{"formula": "MoWNb2", "sg": "P2/m", "case": "-2.4% biaxial strain in the (100) plane", "xc": "PET-OMat-S (machine-learned potential)", "strain energy per atom [meV atom⁻¹]": 13.58, "mean biaxial stress (tension positive) [GPa]": -5.649}
{"formula": "copper(I) chloride (CuCl)", "case": "2D sheet", "xc": "PBE", "nearest-neighbor distance averaged over all atoms [angstrom]": 2.405, "distance between the outermost atomic planes [angstrom]": 2.973, "lattice parameter along the a axis [angstrom]": 3.782, "average Cl-site bond length (4 nearest neighbors) [angstrom]": 2.405}
{"formula": "Nb2O5", "sg": "Pbam", "case": "+1.5% biaxial strain in the (001) plane", "xc": "r2SCAN", "calculated VBM–CBM gap [eV]": 2.93, "experiment": "unstrained Nb2O5 (phase not stated): band gap 3.4 eV (approximate)"}
{"formula": "Ga7BP8", "sg": "Pm", "xc": "r2SCAN", "E_f [eV per atom]": -0.45}
{"formula": "TiSiC2", "sg": "P3m1", "xc": "GW (G0W0 from PBE)", "calculated VBM–CBM gap [eV]": 1.38}
{"formula": "Sc2YN3", "sg": "P-3m1", "xc": "PET-OMat-S (machine-learned potential)", "E_f [eV per atom]": -1.86}
{"formula": "GeBi3SbTe7", "sg": "P3m1", "xc": "GLLB-SC", "calculated VBM–CBM gap [eV]": 0.71}
{"formula": "strontium diazenide (SrN2)", "sg": "I4/mmm", "xc": "rev-vdW-DF2", "DOS within ~0.2 eV of E_F [states/eV per atom]": 0.520, "⟨v_F⟩ [10⁵ m/s]": 5.092}
{"formula": "GaIn3Se3S", "sg": "P3m1", "xc": "PBE+D3(BJ)", "electron effective mass [m_0]": 0.08}
{"formula": "CSi7", "sg": "Pm", "xc": "PBE", "DOS within ~0.2 eV of E_F [states/eV per atom]": 0.074}
{"formula": "Pb3ZrO5", "sg": "I4/mcm", "xc": "PBEsol", "average volume per atom [Å³/atom]": 16.1}
{"formula": "RbGeBrI2", "sg": "Cm", "case": "+1.2% uniaxial strain along [001]", "xc": "PET-OMat-S (machine-learned potential)", "average volume per atom [Å³/atom]": 44.5}